First-principles data

Q: What does r2SCAN+rVV10 give for a lone Co adatom on the Si-alloyed Ta(110) surface, with Si in 25% of top-layer sites (remark: probably depends on the cell's size; the added element's arrangement is assumed)?
A: The shortest adatom–Ta bond length at the saddle point of the hop with the lowest activation energy is 2.37 Å, the elevation above the unadsorbed surface's outermost atom at the activated state of the easiest hop is 1.88 Å, the Bader charge at the saddle point of the lowest-barrier hop is -0.38 e and the Hirshfeld spin moment (absolute value) of the diffusing adatom at the top of the lowest hopping barrier is 1.94 μ_B.